When Lu5ZrMnCo9Si2 (#156) (double counting: fixed, bands: pbesol, kelvin: 600) is calculated with PBEsol+DMFT at 600 K with a fixed double counting, paramagnetic, the paramagnet's gap by DMFT is 0.0 eV, the mass enhancement by DMFT is 1.67, the electronic heat capacity coefficient γ by DMFT, per formula unit is 78.1 mJ/(mol K²), the lasting local moment by DMFT is 1.75 μB and the instantaneous local moment by DMFT is 2.61 μB.

We ran PBEsol+DMFT at 600 K with a fixed double counting, paramagnetic on Nb2Mn3Be (#194) (double counting: fixed, bands: pbesol, kelvin: 600) and found that its paramagnet's gap by DMFT is 0.0 eV, its mass enhancement by DMFT is 1.88, its electronic heat capacity coefficient γ by DMFT, per formula unit is 35.2 mJ/(mol K²), its paramagnet's largest lasting local moment along one axis by DMFT is 0.83 μB and its largest instantaneous local moment along one axis by DMFT is 2.22 μB.

When Ti3Fe3GaGe2 (#189) (double counting: fixed, bands: pbesol, kelvin: 600) is calculated with PBEsol+DMFT at 600 K with a fixed double counting, paramagnetic, the paramagnet's gap by DMFT is 0.0 eV, the mass enhancement by DMFT is 2.50, the electronic heat capacity coefficient γ by DMFT, per formula unit is 52.5 mJ/(mol K²), the paramagnet's largest lasting local moment along one axis by DMFT is 0.94 μB and the largest instantaneous local moment along one axis by DMFT is 1.97 μB.

When BaFe2Ge2 (#139) (double counting: fixed, bands: r2scan, kelvin: 600) is calculated with r2SCAN+DMFT at 600 K with a fixed double counting, paramagnetic, the paramagnet's gap by DMFT is 0.0 eV, the paramagnet's largest lasting local moment along one axis by DMFT is 1.19 μB and the largest instantaneous local moment along one axis by DMFT is 2.09 μB.

We ran r2SCAN+DMFT at 600 K, paramagnetic on Li11Ni13O32 (#155) (double counting: following, bands: r2scan, kelvin: 600) and found that its paramagnet's gap by DMFT is 0.0 eV, its mass enhancement by DMFT is 1.07, its electronic heat capacity coefficient γ by DMFT, per formula unit is 49.3 mJ/(mol K²), its paramagnet's largest lasting local moment along one axis by DMFT is 0.05 μB and its largest instantaneous local moment along one axis by DMFT is 1.18 μB.

When NiTiTe2 (#164) (double counting: fixed, bands: pbesol, kelvin: 600) is calculated with PBEsol+DMFT at 600 K with a fixed double counting, paramagnetic, the paramagnet's gap by DMFT is 0.0 eV, the mass enhancement by DMFT is 1.40, the electronic heat capacity coefficient γ by DMFT, per formula unit is 5.6 mJ/(mol K²), the paramagnet's largest lasting local moment along one axis by DMFT is 0.20 μB and the largest instantaneous local moment along one axis by DMFT is 1.68 μB.

When CrNb5O6 (#123) (double counting: following, bands: r2scan, kelvin: 600) is calculated with r2SCAN+DMFT at 600 K, paramagnetic, the paramagnet's gap by DMFT is 0.0 eV, the paramagnet's largest lasting local moment along one axis by DMFT is 1.91 μB and the largest instantaneous local moment along one axis by DMFT is 2.41 μB.

When NbVFeAl5 (I4mm) (double counting: fixed, bands: pbesol, kelvin: 600) is calculated with PBEsol+DMFT at 600 K with a fixed double counting, paramagnetic, the paramagnet's gap by DMFT is 0.0 eV, the paramagnet's largest lasting local moment along one axis by DMFT is 1.81 μB and the largest instantaneous local moment along one axis by DMFT is 2.26 μB.

We ran r2SCAN+DMFT at 600 K, paramagnetic on Sr7LaSc2V6O24 (#12) (double counting: following, bands: r2scan, kelvin: 600) and found that its paramagnet's gap by DMFT is 0.0 eV, its paramagnet's largest lasting local moment along one axis by DMFT is 1.02 μB and its largest instantaneous local moment along one axis by DMFT is 1.65 μB.

We ran r2SCAN+DMFT at 600 K with a fixed double counting, paramagnetic on TaMnFe3Ge (#186) (double counting: fixed, kelvin: 600) and found that its paramagnet's gap by DMFT is 0.0 eV and its largest instantaneous local moment along one axis by DMFT is 3.32 μB.

We ran r2SCAN+DMFT at 600 K with a fixed double counting, paramagnetic on FeRhGa2 (I4/mmm) (double counting: fixed, bands: r2scan, kelvin: 600) and found that its paramagnet's gap by DMFT is 0.0 eV and its paramagnet's largest lasting local moment along one axis by DMFT is 1.33 μB.

When Sc6RuTe2 (#189) is calculated with PBEsol+DMFT at 600 K with a fixed double counting, paramagnetic, the paramagnet's gap by DMFT is 0.0 eV, the mass enhancement by DMFT is 1.00, the electronic heat capacity coefficient γ by DMFT, per formula unit is 22.0 mJ/(mol K²), the largest instantaneous local moment along one axis by DMFT is 1.47 μB and the paramagnet's largest lasting local moment along one axis by DMFT is 0.10 μB.

We ran PBEsol+DMFT at 600 K with a fixed double counting, paramagnetic on C14 Laves phase NbFe2 (#194) and found that its paramagnet's gap by DMFT is 0.0 eV, its mass enhancement by DMFT is 1.87, its electronic heat capacity coefficient γ by DMFT, per formula unit is 19.5 mJ/(mol K²), its largest instantaneous local moment along one axis by DMFT is 2.00 μB and its paramagnet's largest lasting local moment along one axis by DMFT is 0.78 μB.

We ran PBEsol+DMFT at 600 K with a fixed double counting, paramagnetic on CrRu4Ga2Al (#166) and found that its paramagnet's gap by DMFT is 0.0 eV, its mass enhancement by DMFT is 2.00, its electronic heat capacity coefficient γ by DMFT, per formula unit is 58.8 mJ/(mol K²), its instantaneous local moment by DMFT is 2.57 μB and its lasting local moment by DMFT is 1.80 μB.

We ran PBEsol+DMFT at 600 K, paramagnetic on Cr3Ir4MoO20 (#1) (double counting: following, bands: pbesol, kelvin: 600) and found that its paramagnet's gap by DMFT is 0.0 eV, its lasting local moment by DMFT is 1.90 μB and its instantaneous local moment by DMFT is 2.45 μB.

When NaFePd6 (Fm-3m) (double counting: fixed, bands: r2scan, kelvin: 600) is calculated with r2SCAN+DMFT at 600 K with a fixed double counting, paramagnetic, the paramagnet's gap by DMFT is 0.0 eV, the paramagnet's largest lasting local moment along one axis by DMFT is 3.01 μB and the largest instantaneous local moment along one axis by DMFT is 3.13 μB.

When VPd5 (Cmmm) (double counting: fixed, bands: pbesol, kelvin: 600) is calculated with PBEsol+DMFT at 600 K with a fixed double counting, paramagnetic, the paramagnet's gap by DMFT is 0.0 eV, the mass enhancement by DMFT is 1.60, the electronic heat capacity coefficient γ by DMFT, per formula unit is 30.0 mJ/(mol K²), the paramagnet's largest lasting local moment along one axis by DMFT is 1.04 μB and the largest instantaneous local moment along one axis by DMFT is 2.13 μB.

When CrCoP (#62) (double counting: fixed, bands: r2scan, kelvin: 600) is calculated with r2SCAN+DMFT at 600 K with a fixed double counting, paramagnetic, the paramagnet's gap by DMFT is 0.0 eV, the lasting local moment by DMFT is 1.80 μB and the instantaneous local moment by DMFT is 2.62 μB.

We ran PBEsol+DMFT at 600 K, paramagnetic on ZnCo3N4 (#215) (double counting: following, bands: pbesol, kelvin: 600) and found that its paramagnet's gap by DMFT is 0.0 eV, its mass enhancement by DMFT is 1.50, its electronic heat capacity coefficient γ by DMFT, per formula unit is 32.4 mJ/(mol K²), its paramagnet's largest lasting local moment along one axis by DMFT is 0.50 μB and its largest instantaneous local moment along one axis by DMFT is 1.73 μB.

We ran PBEsol+DMFT at 600 K with a fixed double counting, paramagnetic on Fe2NiPdAl4 (#166) (double counting: fixed, bands: pbesol, kelvin: 600) and found that its paramagnet's gap by DMFT is 0.0 eV, its mass enhancement by DMFT is 1.99, its electronic heat capacity coefficient γ by DMFT, per formula unit is 22.6 mJ/(mol K²), its paramagnet's largest lasting local moment along one axis by DMFT is 0.65 μB and its largest instantaneous local moment along one axis by DMFT is 1.73 μB.

When MnRu3 (P63/mmc) is calculated with PBEsol+DMFT at 600 K with a fixed double counting, paramagnetic, the paramagnet's gap by DMFT is 0.0 eV, the mass enhancement by DMFT is 1.58, the electronic heat capacity coefficient γ by DMFT, per formula unit is 15.6 mJ/(mol K²), the largest instantaneous local moment along one axis by DMFT is 2.42 μB and the paramagnet's largest lasting local moment along one axis by DMFT is 0.98 μB.

We ran r2SCAN+DMFT at 600 K with a fixed double counting, paramagnetic on V12Fe5B2 (#65) (double counting: fixed, bands: r2scan, kelvin: 600) and found that its paramagnet's gap by DMFT is 0.0 eV, its mass enhancement by DMFT is 1.48, its electronic heat capacity coefficient γ by DMFT, per formula unit is 62.3 mJ/(mol K²), its paramagnet's largest lasting local moment along one axis by DMFT is 0.65 μB and its largest instantaneous local moment along one axis by DMFT is 1.86 μB.

We ran r2SCAN+DMFT at 600 K with a fixed double counting, paramagnetic on Ti6Fe7Zn5 (#194) and found that its paramagnet's gap by DMFT is 0.0 eV, its largest instantaneous local moment along one axis by DMFT is 1.93 μB and its paramagnet's largest lasting local moment along one axis by DMFT is 0.74 μB.

We ran r2SCAN+DMFT at 600 K with a fixed double counting, paramagnetic on V4C (#141) and found that its paramagnet's gap by DMFT is 0.0 eV, its mass enhancement by DMFT is 1.23, its instantaneous local moment by DMFT is 1.8 μB and its lasting local moment by DMFT is 0.11 μB.

When ordered Fe2Ge0.5Si0.5 (#156) (double counting: fixed, bands: pbesol, kelvin: 600) is calculated with PBEsol+DMFT at 600 K with a fixed double counting, paramagnetic, the paramagnet's gap by DMFT is 0.0 eV, the paramagnet's largest lasting local moment along one axis by DMFT is 2.35 μB and the largest instantaneous local moment along one axis by DMFT is 2.61 μB.

We ran r2SCAN+DMFT at 600 K, paramagnetic on Mn2Fe5GaN8 (#35) and found that its paramagnet's gap by DMFT is 0.0 eV.

When Lu2FeCoC2 (#115) (j: 0.6, double counting: fixed, bands: r2scan, kelvin: 600) is calculated with r2SCAN+DMFT at 600 K with J = 0.6 eV and a fixed double counting, paramagnetic, the paramagnet's gap by DMFT is 0.0 eV, the paramagnet's largest lasting local moment along one axis by DMFT is 0.70 μB and the largest instantaneous local moment along one axis by DMFT is 1.76 μB.

We ran PBEsol+DMFT at 600 K with a fixed double counting, paramagnetic on V4CoGa3 (P-4m2) (double counting: fixed, bands: pbesol, kelvin: 600) and found that its paramagnet's gap by DMFT is 0.0 eV, its mass enhancement by DMFT is 1.47, its electronic heat capacity coefficient γ by DMFT, per formula unit is 33.1 mJ/(mol K²), its paramagnet's largest lasting local moment along one axis by DMFT is 0.38 μB and its largest instantaneous local moment along one axis by DMFT is 1.93 μB.

When Sr3La3CoPd5As6 (#157) (double counting: fixed, bands: r2scan, kelvin: 600) is calculated with r2SCAN+DMFT at 600 K with a fixed double counting, paramagnetic, the paramagnet's gap by DMFT is 0.0 eV, the paramagnet's largest lasting local moment along one axis by DMFT is 1.42 μB and the largest instantaneous local moment along one axis by DMFT is 1.68 μB.

When Ti4CoC4 (P4/nmm) (double counting: fixed, bands: pbesol, kelvin: 600) is calculated with PBEsol+DMFT at 600 K with a fixed double counting, paramagnetic, the paramagnet's gap by DMFT is 0.0 eV, the mass enhancement by DMFT is 2.93, the electronic heat capacity coefficient γ by DMFT, per formula unit is 49.0 mJ/(mol K²), the paramagnet's largest lasting local moment along one axis by DMFT is 0.88 μB and the largest instantaneous local moment along one axis by DMFT is 1.60 μB.

We ran r2SCAN+DMFT at 600 K with a fixed double counting, paramagnetic on Ti2Co2NiCuInSn (Pmm2) (double counting: fixed, bands: r2scan, kelvin: 600) and found that its paramagnet's gap by DMFT is 0.0 eV, its paramagnet's largest lasting local moment along one axis by DMFT is 0.53 μB and its largest instantaneous local moment along one axis by DMFT is 1.58 μB.

We ran PBEsol+DMFT at 600 K with a fixed double counting, paramagnetic on Co8Ge (#139) (double counting: fixed, bands: pbesol, kelvin: 600) and found that its paramagnet's gap by DMFT is 0.0 eV, its mass enhancement by DMFT is 1.95, its electronic heat capacity coefficient γ by DMFT, per formula unit is 124.3 mJ/(mol K²), its paramagnet's largest lasting local moment along one axis by DMFT is 0.62 μB and its largest instantaneous local moment along one axis by DMFT is 1.55 μB.